r2SCAN on HSE06 geometries run on 4H-silicon carbide, B atom occupying a C lattice site paired with a B atom occupying a C lattice site, 4H polytype, charge +1, spin 1/2, on the quasi-cubic site of C and the quasi-cubic site of C, about C1 symmetry, nucleus: Si with 3 C at 1.88 to 1.89 Å and 1 B at 1.95 Å, 3.46 Å from the atom with the most spin (remark: probably depends on the cell's size) finished: net spin on the atom (in its Voronoi cell) = 0.012 electrons
PBEsol on HSE06 geometries run on diamond cubic silicon (Fd-3m), interstitial Os atom, charge 0, spin 1, about Td symmetry, nucleus: Si with 4 Si at 2.32 to 2.39 Å and 1 Os at 2.45 Å, 2.45 Å from the atom with the most spin, mean of 4 alike finished: net spin on the atom (in its Voronoi cell) = 0.137 electrons
DD-PBE0 on HSE06 geometries run on m-hafnia, Cu atom occupying a Hf lattice site, charge +1, spin 1, about C1 symmetry, nucleus: Hf with 7 O at 2.06 to 2.17 Å, 4.44 Å from the atom with the most spin (remark: a lower, rearranged state exists; the ground state is unsure) finished: net spin on the atom (in its Voronoi cell) = -0.017 electrons
r2SCAN on HSE06 geometries run on α-quartz SiO2 (P3221), B on Si's site next to interstitial F, charge -1, spin 1/2, about C1 symmetry, nucleus: Si with 5 O at 1.64 to 1.84 Å, 1.84 Å from the atom with the most spin finished: net spin on the atom (in its Voronoi cell) = -0.011 electrons
DD-PBE0 on HSE06 geometries run on beta-silicon nitride, Zn atom occupying a Si lattice site, charge 0, spin 1, about Cs symmetry, nucleus: Zn with 4 N at 1.89 to 1.99 Å, part of the defect, 1.95 Å from the atom with the most spin finished: net spin on the atom (in its Voronoi cell) = 0.024 electrons